According to PBE+D3(BJ), trigonal Re1 S3 Te1 W1 (P3m1, No. 156) has a volume of 19.1 Å³/atom.
According to PBEsol, orthorhombic Ge2 Ni1 Ru1 (Pmn21, No. 31) (under 10 GPa pressure) has a volume of 13.2 Å³/atom.